DFT results

* Co3Ni (space group P4/mmm): r2SCAN meta-GGA DOS at E_F 0.73 per eV per atom
* Cr2S3 (space group R-3c): r2SCAN meta-GGA pressure coefficient of the band gap dE_g/dP 9.4 meV/GPa, theoretical dE_g/d ln V -1.00 eV, theoretical volume deformation potential of the minimum direct band gap -0.89 eV, volume dependence of the magnetic moment, ∂ln m/∂ln V 0.44, bulk modulus (K) 106 GPa
* Ca2La6CoRu (space group Fm-3m): r2SCAN meta-GGA calcium 3d density of states at the Fermi energy per eV per calcium atom 0.41, lanthanum 5d density of states at the Fermi energy per eV per lanthanum atom 1.19, lanthanum 4f density of states at the Fermi energy per eV per lanthanum atom 0.11, cobalt 3d density of states at the Fermi energy per eV per cobalt atom 0.27, ruthenium 4d density of states at the Fermi energy per eV per ruthenium atom 0.18
* CeNBr (space group P4/nmm): r2SCAN+rVV10 pressure coefficient of the band gap dE_g/dP 8.0 meV/GPa, theoretical dE_g/d ln V -0.19 eV, bulk modulus (K) 23.4 GPa